| Formula | Space group | Case | Functional | Remark | Result | observed |
|---|---|---|---|---|---|---|
| Fm-3m CaO(100) on C2/m In2Ge2O7(010) | - | - | r2SCAN+rVV10 | - | interfacial work of separation 1.37 J m⁻²; minimum atom–atom distance between film and substrate 2.11 Å; interfacial dipole energy -2.00 eV | - |
| Ga$_{0.3125}$In$_{0.6875}$As/In$_{0.1875}$Al$_{0.75}$Ga$_{0.0625}$As$_{0.4375}$Sb$_{0.5625}$ interface grown on In$_{0.75}$Al$_{0.25}$As(001) | - | - | HSE06+SOC | - | conduction-band offset (In0.1875Al0.75Ga0.0625As0.4375Sb0.5625 minus Ga0.3125In0.6875As) 1.22 eV; valence-band offset (Ga0.3125In0.6875As minus In0.1875Al0.75Ga0.0625As0.4375Sb0.5625) -0.116 eV; calculated band gap of Ga0.3125In0.6875As 0.405 eV; calculated band gap of In$_{0.1875}$Al$_{0.75}$Ga$_{0.0625}$As$_{0.4375}$Sb$_{0.5625}$ 1.50 eV | - |
| NiTe$_2$ (0001) on MgS (100) | - | - | r2SCAN+rVV10 | this method failed a lab check: work of separation | interfacial work of separation 0.319 J m⁻² | - |
| WTe3O12 | R-3c | - | r2SCAN+rVV10 | - | elastic shear modulus 116 GPa; Young's modulus 255 GPa | - |
| Fm-3m ZrO2(110) on P-1 HfZrO4(001) [baddeleyite (001)] | - | - | r2SCAN+rVV10 | - | interfacial work of separation 2.03 J m⁻²; minimum atom–atom distance between film and substrate 1.94 Å; interfacial dipole energy -1.34 eV | - |
| Ti on top of BP (110) | - | - | r2SCAN | - | γ$_{int}$ -0.204 J m⁻² | - |
| titanium(IV) oxide (TiO$_2$) | I4/mmm | - | r2SCAN | - | bulk modulus B$_0$ 198 GPa | TiO2 (phase not stated): bulk modulus 208 GPa |
| CaIr2Be3 | P6/mmm | - | PBEsol | - | elastic shear modulus 58 GPa; Young's modulus 154 GPa | - |
| NaCl (100)/Ag$_2$SO$_4$ (011) | - | - | r2SCAN+rVV10 with HSE06 band edges | - | valence-band offset (NaCl minus Ag$_2$SO$_4$) -1.26 eV; conduction-band offset (NaCl minus Ag$_2$SO$_4$) 2.26 eV | - |
| Fm-3m Co2FeAl(110) on Pnma CaSnO3(001) | - | - | r2SCAN+rVV10 with HSE06 band edges | this method failed a lab check: a barrier's change between two metals on one substrate | Schottky barrier to the conduction band 0.207 eV; Schottky barrier to the valence band 4.00 eV | - |
| cubic ZnS (110)/KMgF$_3$ (100) | - | - | r2SCAN+rVV10 with HSE06 band edges | - | valence-band offset (ZnS minus KMgF$_3$) 3.45 eV; conduction-band offset (ZnS minus KMgF$_3$) -2.94 eV | - |
| V3WB2 | Amm2 | - | r2SCAN | - | net magnetization 0.00 μB per atom | - |
| MoTeS on WTe2 | - | - | r2SCAN+rVV10 with HSE06 band edges | unreliable, as it has next to no gap | conduction-band offset (MoTeS minus WTe$_2$) -1.01 eV | - |
| ZrS$_2$ (0001) on SrSb$_2$O$_6$ (11$\bar{2}$0) | - | - | r2SCAN+rVV10 | - | interfacial work of separation 0.286 J m⁻²; minimum atom–atom distance between film and substrate 2.89 Å; interfacial dipole energy -0.195 eV | - |
| Al$_2$ZnRe$_6$ | I4/mmm | partner: MgO(001), face: (0 0 1) | r2SCAN+rVV10 | - | adhesion energy per unit area on MgO(001) at the r²SCAN+rVV10 level 2.84 J m⁻²; ratio of work of adhesion to work of cohesion for the interface with MgO(001) (DFT, r2SCAN+rVV10) 0.56 | - |
| NaI (100)/Li$_2$CN$_2$ (101) | - | - | r2SCAN+rVV10 with HSE06 band edges | - | valence-band offset (NaI minus Li$_2$CN$_2$) -0.322 eV; conduction-band offset (NaI minus Li$_2$CN$_2$) -0.772 eV | - |